formula; system; theory; result
CH3 adsorbed on Ru(10-15) precovered with 1.8 (Cp) per nm²; 1.69 nm² cell; rev-vdW-DF2; "shortest bond from adsorbate C to surface Ru 2.15 Å; shortest bond from adsorbate H to surface Ru 2.00 Å; longest C-H bond length within the adsorbate 1.15 Å"
CH2 on the Al/Ru-terminated (110) surface of RuAl; -; rev-vdW-DF2; "shortest bond from adsorbate C to surface Ru 2.10 Å; shortest bond from adsorbate C to surface Al 2.21 Å; longest C-H bond length within the adsorbate 1.12 Å"